Computed values

[r²SCAN+rVV10] trigonal AgYTe2 [#156]: electron effective mass = 0.68 electron masses